How well do first-principles methods describe LaFe12B6 (R-3m)?

### Lattice constant a
| source | value | notes |
|---|---|---|
| measured | 9.631 Å | SrNi12B6 type, 298 K |
| measured | 9.618 Å | SrNi12B6 type, 298 K |
| measured | 9.61 Å | SrNi12B6 type, 298 K |
| PBE | 9.617 Å | calculated |

### Lattice constant c
| source | value | notes |
|---|---|---|
| measured | 7.612 Å | SrNi12B6 type, 298 K |
| measured | 7.604 Å | SrNi12B6 type, 298 K |
| measured | 7.607 Å | SrNi12B6 type, 298 K |
| PBE | 7.474 Å | calculated |